{"formula": "ordered Na0.5Li0.5S", "sg": "I-4m2, tetragonal", "xc": "r2SCAN", "electron effective mass [electron masses]": 0.58}
{"formula": "Zn2SrRb2Se4", "sg": "C2/m, monoclinic", "xc": "LDA", "electron effective mass [electron masses]": 0.19}
{"formula": "HBiSe2O6", "sg": "Cc, monoclinic", "case": "free-standing 2D crystal, 2 layers thick", "xc": "rVV10", "remark": "doubtful", "electron effective mass [electron masses]": 2.08}
{"formula": "Tl2MgSiTe4", "sg": "I-42m, tetragonal", "xc": "r2SCAN+SOC", "electron effective mass [electron masses]": 0.45}
{"formula": "MoYN3", "sg": "Pmc21, orthorhombic", "xc": "LDA", "electron effective mass [electron masses]": 1.37}
{"formula": "Co2CdF6", "sg": "P-31m, trigonal", "xc": "HSEsol", "electron effective mass [electron masses]": 0.49}
{"formula": "Sb6S4Se2Te3", "sg": "Cm, monoclinic", "case": "free-standing 2D crystal, 1 layer thick", "xc": "HSE12s", "electron effective mass [electron masses]": 0.14}
{"formula": "WMgCa2N4", "sg": "Pmn21, orthorhombic", "xc": "TASK", "electron effective mass [electron masses]": 1.72}
{"formula": "ThOPo", "sg": "P4/nmm", "xc": "HISS", "electron effective mass [electron masses]": 0.36}
{"formula": "LuTaO4 (lutetium orthotantalate)", "sg": "I41/a, tetragonal", "xc": "revTPSS", "remark": "doubtful", "electron effective mass [electron masses]": 2.27}
{"formula": "ordered Mg0.2Cd0.8S", "sg": "I-4m2, tetragonal", "xc": "PBEsol", "electron effective mass [electron masses]": 0.15}
{"formula": "2H-SnS2", "sg": "P-3m1", "xc": "rev-vdW-DF2", "electron effective mass [electron masses]": 0.39}
{"formula": "ordered In0.875Ga0.125Se", "sg": "Cm, monoclinic", "xc": "r2SCAN+D3(BJ)", "electron effective mass [electron masses]": 0.12}
{"formula": "PbLi2Rb2O4", "sg": "C2/m, monoclinic", "xc": "r2SCAN", "electron effective mass [electron masses]": 0.47}
{"formula": "Be2Cd2STe3", "sg": "Pmm2", "xc": "PBEsol", "electron effective mass [electron masses]": 0.16}
{"formula": "VRb2F2Cl4", "sg": "C2/m, monoclinic", "xc": "r2SCAN", "remark": "doubtful", "electron effective mass [electron masses]": 8.32}
{"formula": "Cd3BeSeTe3", "sg": "Cm, monoclinic", "xc": "HISS", "electron effective mass [electron masses]": 0.17}
{"formula": "VTaCs2Cl12", "sg": "P2/m, monoclinic", "xc": "vdW-DF-C09", "remark": "doubtful: it relaxed to a cell whose proportions differ from the given one's by over 8%", "electron effective mass [electron masses]": 1.43}
{"formula": "MnMg2I3Br3", "sg": "P1, triclinic", "xc": "LAK", "remark": "doubtful", "electron effective mass [electron masses]": 1.57}
{"formula": "ordered InSe0.75S0.25", "sg": "P2/m, monoclinic", "case": "free-standing 2D crystal, 1 layer thick", "xc": "HSE12s", "electron effective mass [electron masses]": 0.21}
{"formula": "GeBiTe3", "sg": "P-31m, trigonal", "case": "free-standing 2D crystal, 2 layers thick", "xc": "LDA", "electron effective mass [electron masses]": 0.09}
{"formula": "ZrSOI2", "sg": "P-1, triclinic", "xc": "LDA", "electron effective mass [electron masses]": 2.07}
{"formula": "ZrBrCl", "sg": "P21/m, monoclinic", "case": "free-standing 2D crystal, 1 layer thick", "xc": "rVV10", "remark": "doubtful", "electron effective mass [electron masses]": 0.57}
{"formula": "ordered Rb0.5K0.5AgTe", "sg": "P-3m1, trigonal", "xc": "SG4", "electron effective mass [electron masses]": 0.06}